Computed values

1. a-InGaZnO₄ at a low density of 5.24 g/cm³, Zn atom (bonded to 4 O at 1.94 to 2.10 Å) (the lower in coupling of 2 such), quenched sample no. 6, free of defects: r²SCAN (remark: such values missed their lab check; a learned potential made the glass; the sign means little, as η is near 1) ⁶⁷Zn quadrupole coupling C_Q (eQV_zz/h) 17.4 MHz, EFG asymmetry parameter η 0.90
2. amorphous mixed oxide of indium, gallium and zinc in the atomic proportions 5:1:6, Zn atom (bonded to 5 O; 4.00 Å from the defect) at an O vacancy (charge +2; the missing O was bonded to 1 In and 3 Zn; nearest metals Zn at 2.0 Å, In at 2.3 Å, Zn at 2.4 Å, Zn at 2.5 Å and In at 3.6 Å): r²SCAN (remark: such values missed their lab check; a learned potential made the glass) ⁶⁷Zn quadrupole coupling C_Q (eQV_zz/h) 21.4 MHz, EFG asymmetry parameter η 0.34
3. amorphous mixed oxide of indium, gallium and zinc in the atomic proportions 1:3:6, Zn atom (bonded to 4 O; 3.53 Å from the defect) at an O vacancy (charge +2; the missing O was bonded to 1 Ga and 2 Zn; nearest metals Ga at 1.8 Å, Zn at 2.6 Å, Zn at 3.0 Å, Zn at 3.3 Å and Zn at 3.5 Å): LAK on r²SCAN geometries (remark: such values missed their lab check; a learned potential made the glass; includes a lasting rearrangement of the glass) ⁶⁷Zn quadrupole coupling C_Q (eQV_zz/h) 21.1 MHz
4. amorphous Ga-Zn oxide (Ga:Zn = 1:5), Zn atom (bonded to 4 O at 1.93 to 2.14 Å), defect-free, quenched sample 2: r²SCAN with semicore states (remark: such values missed their lab check; a learned potential made the glass) ⁶⁷Zn quadrupole coupling C_Q (eQV_zz/h) -22.5 MHz
5. amorphous In-Zn oxide (In:Zn = 1:3), Zn atom (bonded to 5 O; 3.79 Å from the defect) at an O vacancy (charge 0; the missing O was bonded to 1 In and 3 Zn; nearest metals Zn at 1.7 Å, In at 1.9 Å, Zn at 1.9 Å, Zn at 2.2 Å and Zn at 3.0 Å): LAK on r²SCAN geometries (remark: such values missed their lab check; a learned potential made the glass; it may ionize in a larger cell) ⁶⁷Zn quadrupole coupling C_Q (eQV_zz/h) 15.6 MHz
6. amorphous In-Ga-Zn oxide (In:Ga:Zn = 1:1:2), Zn atom (bonded to 4 O; 3.53 Å from the defect) at interstitial H (charge -1; as H on metal; nearest metals Zn at 1.7 Å, In at 1.9 Å, Ga at 2.9 Å, Zn at 3.4 Å and Zn at 3.5 Å): r²SCAN (remark: such values missed their lab check; a learned potential made the glass; usually not the lowest form at this charge) ⁶⁷Zn quadrupole coupling C_Q (eQV_zz/h) -12.7 MHz, EFG asymmetry parameter η 0.80
7. amorphous mixed oxide of indium, gallium and zinc in the atomic proportions 2:1:1, Zn atom (bonded to 4 O at 1.92 to 1.99 Å), quenched sample no. 4, free of defects: HSE06 on r²SCAN geometries (remark: such values missed their lab check; a learned potential made the glass) ⁶⁷Zn quadrupole coupling C_Q (eQV_zz/h) -5.2 MHz
8. amorphous mixed oxide of indium, gallium and zinc in the atomic proportions 1:1:4, Zn atom (bonded to 4 O; 3.83 Å from the defect) at interstitial H (charge -1; as a hydroxyl; nearest metals Zn at 2.4 Å, Zn at 2.5 Å, Ga at 2.5 Å, Ga at 2.8 Å and In at 3.2 Å): HSE06 on r²SCAN geometries (remark: such values missed their lab check; a learned potential made the glass; it may ionize in a larger cell; metals trap two of the electrons, and in HSE06 such forms are almost never as stable as charge +1; includes a lasting rearrangement of the glass; the sign means little, as η is near 1) ⁶⁷Zn quadrupole coupling C_Q (eQV_zz/h) 25.0 MHz
9. amorphous indium-zinc oxide (1:2 In:Zn), Zn atom (bonded to 3 O; 3.94 Å from the defect) at an O vacancy (charge +2; the missing O was bonded to 1 In and 3 Zn; nearest metals Zn at 2.0 Å, Zn at 2.2 Å, In at 2.4 Å, Zn at 2.7 Å and Zn at 3.3 Å): r²SCAN (remark: such values missed their lab check; a learned potential made the glass; includes a lasting rearrangement of the glass) ⁶⁷Zn quadrupole coupling C_Q (eQV_zz/h) 48.9 MHz, EFG asymmetry parameter η 0.20
10. amorphous mixed oxide of indium, gallium and zinc in the atomic proportions 1:3:2, Zn atom (bonded to 4 O and 1 H; to 5 O without the defect; 2.07 Å from the defect) at an O vacancy holding one H (charge +1; as H on metal; the missing O was bonded to 1 Ga and 3 Zn; nearest metals Ga at 1.7 Å, Zn at 2.1 Å, Zn at 2.1 Å, Zn at 2.3 Å and Ga at 3.0 Å): HSE06 on r²SCAN geometries (remark: such values missed their lab check; a learned potential made the glass; the sign means little, as η is near 1) ⁶⁷Zn quadrupole coupling C_Q (eQV_zz/h) -22.9 MHz